1. Ca3SnGe2Te6 (P1): DFT-HSE06 (remark: doubtful: it includes the strain energy of another functional's geometry) energy of mixing from CaGeTe2 and CaSnTe2 in the Pm structure 2.312 meV/atom